Calculated properties

Compound  Symmetry  Method  Result
NiAs-type ZrTe  P6₃/mmc  r²SCAN+rVV10  magnetic moment per atom 0.0 Bohr magnetons per atom
orthorhombic CuMg₂InSe₄  Pmn2₁  HSE06  calculated bandgap 1.9 eV